Simulation summary

Formula; Space group; Case; Theory; Remark; Result
dissociation step Zn(C2H5)(a) → Zn(a) + C2H5(a) on platinum (111); -; -; rev-vdW-DF2; this method puts whole depositions too far uphill; ΔrE for separately adsorbed species -0.35 eV
monoclinic zirconium dioxide; -; Pd incorporated on the Zr sublattice, total spin moment of 1 μB in the -1 charge state and 0 μB in the -2 charge state, with a metastable structure in the -2 charge state; HSE06; "a lower electronic state was found; such barriers missed their lab check, and real ones can be far lower"; "classical barrier to electron trapping by the defect in charge state -1, from configuration-coordinate curves 0.31 eV; Marcus electron-capture barrier, q = -1 0.28 eV"
gas-phase ion-pair formation e⁻ + GeMe3(dmp) → GeMe2(dmp)⁺ + CH3⁻ + e⁻; -; dmp: 3-dimethylaminopropyl; PBE0-D3(BJ)//ωB97X-D3(BJ); not checked against measurements; minimum energy thermochemically required for the reaction at 0 K 7.44 eV
an extra Mn atom in hydrogenated amorphous silicon nitride (SiN:H) with 20% H; -; charge 0, mean over cells' lowest sites; HSE06 on r2SCAN geometries; "not checked against measurements; the glass is a bond-switching model; the guest binds to a flaw of the glass in some cells"; solution energy relative to a free manganese atom -2.23 eV
wurtzite InN; P63mc; La on In's site, neutral, 1e20 defects/cm³, 300 K, relaxation-time approximation; PBEsol (partly with r2SCAN force constants) + T-matrix and Boltzmann transport; "the same calculation in r2SCAN missed its lab check; the host's gap nearly or wholly closes in this functional"; "phonon frequency at 50% thermal conductivity accumulation 2.8 THz; phonon MFP at 50% thermal conductivity accumulation 180 nm"
gas-phase dissociative ionization e⁻ + Te(NEtMe)2 → Te(NEtMe) + NEtMe⁺ (rearranged) + 2 e⁻; -; -; ωB97M-V//ωB97X-D3(BJ); not checked against measurements; minimum energy thermochemically required for the reaction at 0 K 6.89 eV
the reaction Si3H8* → SiH3SiH2SiH2* + H* on Si-terminated tetragonal WSi2(112) precovered with 18.5 W per nm²; -; 1.24 nm² cell; harmonic transition-state theory on rev-vdW-DF2; "this method missed its lab check on clean surfaces' barriers; an adsorbate has partly split; an adsorbed state may be short-lived; the layer is metastable; no saddle, as the path falls straight to the products; may be too fast, as any rise to the separated fragments isn't counted; a reactant or product has no intact minimum; further bonds break past the saddle"; log10(k_rev/s⁻¹) at 300 °C, per site at unit coverages 11.3
dimolybdenum carbide; Pbcn, no. 60; Fe diffusion via vacancies, on the Mo site, paired with a V_Mo, axes a < c < b; PBEsol on r2SCAN geometries; -; μ(Fe) in the lowest-energy state 1.46 μ_B